Simulation summary

Crystal, Space group, Case, Theory, Remark, ⁹¹Zr anisotropic hyperfine coupling constant b (A∥ = a + 2b) [MHz]
monoclinic zirconium oxide, P2_1/c, "complex formed by fluorine on the oxygen site and lanthanum on the zirconium site, charge +1, spin 1/2, on the O site with 3 Zr at a mean 2.09 Å, about C1 symmetry, nucleus: Zr with 7 O at 2.03 to 2.32 Å, 3.95 Å from the atom with the most spin", HSE06, "a lower, rearranged state exists; the isotropic part lacks core polarization", -3.83
HfZrO4, Pc, "La on Zr's site next to interstitial H, polar orthorhombic phase, Hf and Zr in alternate (001) planes, charge -1, spin 1/2, about C1 symmetry, nucleus: Zr with 7 O at 2.12 to 2.38 Å and 1 H at 2.43 Å, with the most spin", DD-PBE0 on HSE06 geometries, "hardly checked against measurements for such a metal; this charge is never the stable one; the orbital term is left out, and may be large; the isotropic part lacks core polarization", -12.1
zircon (ZrSiO4), -, "phosphorus on the silicon site, charge -2, spin 1/2, about C1 symmetry, nucleus: Zr with 8 O at 2.10 to 2.34 Å, 3.1 Å from the atom with the most spin", r2SCAN on HSE06 geometries, this charge is never the stable one; the isotropic part lacks core polarization; in a test radical the isotropic part was over 25% off the all-electron value, -1.40
baddeleyite-type hafnium dioxide, -, "complex formed by nitrogen on the oxygen site and zirconium on the hafnium site, charge 0, spin 1/2, on the O site with 3 Hf at a mean 2.08 Å, about C1 symmetry, nucleus: Zr with 6 O at 2.04 to 2.25 Å and 1 N at 2.19 Å, part of the defect, 2.19 Å from the atom with the most spin", r2SCAN on HSE06 geometries, this charge is never the stable one; the isotropic part lacks core polarization; in a test radical the isotropic part was over 25% off the all-electron value, 0.59
sapphire (aluminium oxide), -, "complex formed by nitrogen on the oxygen site and zirconium on the aluminum site, charge +1, spin 1/2, about C1 symmetry, nucleus: Zr with 5 O at 1.97 to 2.17 Å and 1 N at 2.18 Å, part of the defect, 2.18 Å from the atom with the most spin", DD-PBE0 on HSE06 geometries, the isotropic part lacks core polarization, -11.2
wurtzite AlN, P63mc, "Ca on Al's site next to Zr on Al's site, charge -1, spin 1/2, about Cs symmetry, nucleus: Zr with 5 N at 2.07 to 2.73 Å, part of the defect and with the most spin", r2SCAN on HSE06 geometries, "hardly checked against measurements for such a metal; the orbital term is left out, and may be large; the isotropic part lacks core polarization; in a test radical the isotropic part was over 25% off the all-electron value", -9.86
C, Fd-3m, "Zr on C's site, charge +1, spin 1/2, about Cs symmetry, nucleus: Zr with 12 C at 1.90 to 2.65 Å, part of the defect, 1.9 Å from the atom with the most spin", r2SCAN on HSE06 geometries, the isotropic part lacks core polarization; in a test radical the isotropic part was over 25% off the all-electron value, -25.2